r2SCAN+rVV10 predicts that KNiAsO4 (R-3) has a heat of formation of -1.63 eV atom⁻¹.